formula & space group & functional & worst-axis ρ$_{0λ}$ [×10⁻¹⁶ Ω m²] & transport spin polarization [%] \\
\hline
Sc$_5$HfCo$_6$ & Cmmm & r²SCAN & 16.2 & 47 \\